Calculated properties

According to PBE0-D3(BJ)//ωB97X-D3(BJ), the gas-phase dissociative ionization e⁻ + AlMeI → AlMe + I⁺ + 2 e⁻ (remark: not checked against measurements) has a thermochemical threshold energy at 0 K of 12.72 eV. According to optB88-vdW on rev-vdW-DF2 geometries, an ordered monolayer of the alkyne C10H18 (R-C≡CH → RCC* + ½ H2, R = octyl) on (0001) face of bare cobalt (5.44 molecules per nm², 2 per cell) (remark: this kind of calculation missed its lab check; such changes were mostly too negative; noisy by about 0.05 eV) has a change in work function on coating of -1.41 eV. At the r²SCAN+rVV10 level, the etch step (*GeF)(*Si)2SiF + HF(g) → (*Si)2SiF2 + *GeHF (HF breaking the Si-Ge dimer bond) on F-covered Si0.5Ge0.5(100) surface (2×1, 1 F on each dimer atom) (at the Si that starts bonded to F at 1.60, Si at 2.35, Si at 2.36 and Ge at 2.47 Å, whose 2.47 Å bond breaks, 1.22 nm² cell) (remark: its k-points omit Γ, so the gap may be too wide; one random arrangement of the alloy) shows a highest occupied level of the slab (before the step, relative to vacuum) of -7.05 eV and a lowest unoccupied level of the slab (before the step, relative to vacuum) of -5.64 eV. At the transition-state theory on optB88-vdW//r²SCAN+rVV10 level, HfCl4 adsorbed on a full inhibitor layer of trimethoxy(phenyl)silane (bound by SiPh(OMe)3 → SiC9H13O3* + ½ H2; 1.3 per nm²) on bare tungsten(110) (1.48 nm² cell, gas at 10 Pa) (remark: not checked against measurements; the inhibitors move aside, over an unknown barrier; with estimated vibrations) shows a log10 of the equilibrium fractional coverage by the intact molecule, ignoring reactions (250 °C) of -1.0. According to DFT-PBEsol, the La_Al substitution in the Mo(110)/amorphous Al2O3/Mo(110) sandwich containing 6.2 extra O per nm² (2.4 Å from the electrode's outer plane at interface 1, at a site bonded to 5 O, 8.9×10¹³ per cm²) (remark: one site in one model) has a number of Bader electrons that the electrode gains from the defect of 0.03 and a Bader charge of the La atom of 1.90 e. At the r²SCAN on HSE06 geometries level, an O interstitial in monoclinic zirconium dioxide (charge +1, spin 1/2, about C1 symmetry, nucleus: Zr with 8 O at 2.05 to 2.79 Å, 2.79 Å from the atom with the most spin) (remark: this charge is never the stable one) shows a quadrupole coupling eQVzz/h of ⁹¹Zr of -34.6 MHz and a net spin on the atom (in its Voronoi cell) of -0.003 electrons. At the CCSD(T)//ωB97X-D3(BJ) level, the NbOCl⁺ + Cl + 2e⁻ channel in electron ionization of gaseous NbOCl2 (remark: not checked against measurements; some of this molecule's thresholds have a large triples correction) shows a thermochemical threshold energy at 0 K of 12.74 eV. According to ωB97M-V/SMD//B3LYP-D4, the reaction CH3C(O)OOH + SiH2(OH)(SiH2PH2) → CH3COOH + SiH2(OH)(OSiH2PH2) in aqueous solution (undissociated molecules at 1 mol/L in pure water, no explicit solvent) (remark: checked against only a few measurements) has a Gibbs energy of reaction at 25 °C of -539.2 kJ/mol and an electronic energy of reaction of -548.6 kJ/mol.